- 4H-SiC in P63mc, Ti on Si's site next to a vacancy of Si, in its lowest form at each charge: DFT-r2SCAN (remark: not checked against measurements) charge-state -2 relaxation volume, Fermi level pinned to the valence band edge 8.1 Å^3, charge-state -2 relaxation volume, Fermi level pinned to the conduction band edge 7.4 Å^3, ∂E^f/∂ε_biax, (001) plane, tensile ε > 0, q = -2, EF = VBM -162 meV/%, dE_f/dε for uniaxial stress ∥ [100] (ε > 0 in tension, q = -2, EF = E_VBM, min. over orientations) -85 meV/%, upper limit over orientations of the formation energy vs. tensile strain slope, uniaxial stress along [100], charge -2, Fermi energy at the valence band edge -55 meV/%
- clean InP(111)A-2×2, reaction H2S(g) → SH* + H* (dissociative adsorption; SH goes to the In atom and H to the P atom) at two bonded surface atoms (bare In and bare P), 1.80 nm² cell: transition-state theory on r2SCAN+rVV10 (remark: this method missed its lab check on barriers) log10 of the reaction rate per free site in s⁻¹ from the gas at 1 Torr and 400 °C 2.7, log10 of the reaction rate per free site in s⁻¹ from the gas at 1 Torr and 550 °C 2.7, log10 of the reaction rate per free site in s⁻¹ from the gas at 1 Torr and 700 °C 2.8, log10 of the rate constant in s⁻¹ from the adsorbed state at 400 °C 9.2, log10 of the rate constant in s⁻¹ from the adsorbed state at 550 °C 9.7, log10 of the rate constant in s⁻¹ from the adsorbed state at 700 °C 10.0
- silicon-doped, cation-deficient Al0.75Sc0.25N, hexagonal BN-like polymorph with planarity enforced, 6.25% dopant and 2.08% compensating vacancies on cation sites, clamped to the wurtzite phase's (0001) plane at +2% biaxial strain, one quasi-random Al32Sc12Si3N48 cell: r2SCAN+rVV10 mean atomic charge of Al from Bader analysis 2.52 e, mean atomic charge of Sc from Bader analysis 1.87 e, mean atomic charge of Si from Bader analysis 3.15 e, mean atomic charge of N from Bader analysis -2.34 e
- reaction Rh(acac)(cod)* → Rh(cod)* + acac* on Rh(100), acac: acetylacetonate, cod: 1,5-cyclooctadiene: optB88-vdW//rev-vdW-DF2 (remark: the same calculation in rev-vdW-DF2 missed its lab check) ETS − EIS, with the adsorbed reactant as initial state 0.43 eV, transition-state energy referenced to the vapour-phase reactant -2.81 eV
- amorphous In-Ga-Zn-O (In:Ga:Zn = 3:2:1), O atom (bonded to 2 Ga and 1 Zn; 3.86 Å from the defect) at interstitial H (charge -1; as H on metal; nearest metals Zn at 1.7 Å, Zn at 1.8 Å, Ga at 3.1 Å, Zn at 3.1 Å and Ga at 3.2 Å): LAK on r2SCAN geometries (remark: such values missed their lab check; a learned potential made the glass; usually not the lowest form at this charge) C_Q (e²qQ/h) of ¹⁷O 4.68 MHz
- tungsten oxide WO3 in P21/c, no. 14, point defect N_O, on the 4e site with 2 W neighbours at a mean 1.97 Å: DFT-HSE06 (remark: a charge may not be stable; an unsure finite-size correction; the carriers may be the host's own; the host's gap is unsure; not checked against measurements) charge-state transition level (7+/6+) referenced to the VBM 0.02 eV, charge-state transition level (7+/6+) under the CBM 3.14 eV
- amorphous indium zinc oxide with an atomic In:Zn ratio of 1:2, Zn atom (bonded to 4 O; 3.46 Å from the defect) at interstitial H (charge -1; as a hydroxyl; nearest metals Zn at 2.2 Å, Zn at 2.5 Å, Zn at 2.6 Å, In at 2.8 Å and In at 2.9 Å): DFT-r2SCAN (remark: such values missed their lab check; a learned potential made the glass; it may ionize in a larger cell; metals trap two of the electrons, and in HSE06 such forms are almost never as stable as charge +1) C_Q (e²qQ/h) of ⁶⁷Zn -27.2 MHz, electric-field-gradient (EFG) asymmetry η 0.21
- amorphous In-Ga-Zn-O (In:Ga:Zn = 3:1:1), O atom (bonded to 1 In and 2 Ga; 2.80 Å from the defect) at interstitial H (charge +1; as a hydroxyl; nearest metals In at 2.5 Å, Ga at 2.6 Å, In at 2.7 Å, In at 2.7 Å and In at 2.7 Å): LAK on r2SCAN geometries (remark: such values missed their lab check; a learned potential made the glass) C_Q (e²qQ/h) of ¹⁷O 4.76 MHz
- α-Al2O3, C_O-Zn_Al, charge -1, spin 1, about C1 symmetry, nucleus: Al with 5 O at 1.86 to 1.99 Å and 1 C at 1.94 Å, 1.94 Å from the atom with the most spin: r2SCAN on HSE06 geometries (remark: the isotropic part lacks core polarization) a_iso(²⁷Al) 24.8 MHz, ²⁷Al anisotropic hyperfine constant b (A∥ = a + 2b) 4.86 MHz
- bare WC(0001), ending in W, ordered monolayer of the amine C12H27N (R-NH2 → RNH2*, R = dodecyl), 3.9 molecules per nm², 2 per cell: rev-vdW-DF2 count of tail torsion angles in the gauche state 0 per cell, average number of bonds formed with the substrate 1 per molecule, mean molecule–substrate nitrogen–tungsten bond distance 2.33 angstrom
- an O vacancy with 2 N in place of 2 O beside it near the interface of amorphous Al2O3 on β-Ga2O3(-201), 1.1 Å into the β-Ga2O3 from interface 1: DFT-r2SCAN (remark: one site in one model; the defect moves or rebonds away from this site; includes a wider rearrangement of the stack; the same calculation in HSE06 missed its lab check) (+1/0) CTL referenced to the VBM of β-Ga2O3 1.70 eV
- amorphous indium gallium oxide with an atomic In:Ga ratio of 1:1, Ga atom (bonded to 4 O; 3.45 Å from the defect) at interstitial H (charge +1; as a hydroxyl; nearest metals In at 2.7 Å, In at 2.7 Å, In at 2.8 Å, Ga at 3.0 Å and Ga at 3.4 Å): HSE06 on r2SCAN geometries (remark: such values missed their lab check; a learned potential made the glass) gallium-71 quadrupolar coupling C_Q 19.1 MHz
- Ge, point defect Pt_Ge, at the measured lattice, charge +1, spin 1/2, about C3v symmetry, nucleus: Ge with 4 Ge at 2.45 Å, 8.05 Å from the atom with the most spin, mean of 3 alike: r2SCAN on HSE06 geometries (remark: sensitive to the k-mesh) Voronoi atomic spin population ρ 0.008 electrons
- Nb(CH3)3Cl2* → Nb(CH3)2Cl2* + CH3* on Cl-precovered, Si-terminated NbSi2(10-12) (7.8 Cl/nm²), 1.53 nm² cell: harmonic transition-state theory on rev-vdW-DF2 (remark: this method missed its lab check on clean surfaces' barriers; the layer has a lower arrangement that the search missed; the surface itself rearranges; any barrier to entering the layer is left out; DFT didn't follow the whole path; may be too fast, as any rise to the separated fragments isn't counted) common logarithm of the reaction probability per surface collision from the gas phase at 300 °C, layer blocking not included -6.2
- gallium nitride GaN, point defect K_Ga, charge -1, spin 1/2, about Cs symmetry, nucleus: Ga with 4 N at 1.94 to 1.95 Å, 3.27 Å from the atom with the most spin: DD-PBE0 on HSE06 geometries (remark: the isotropic part lacks core polarization) gallium-69 contact hyperfine constant -5.54 MHz, ⁶⁹Ga anisotropic hyperfine parameter b (A∥ = a + 2b) 0.54 MHz
- Y,P-codoped polar orthorhombic Hf0.5Zr0.5O2 (Pca2₁) with 3.12% Y and 3.12% P on the cation sites, stress-free, one quasi-random Hf15Zr15YPO64 cell: DFT (LDA) (remark: not checked against measurements) VRH bulk modulus 216 GPa, modulus of rigidity (Hill average) 103 GPa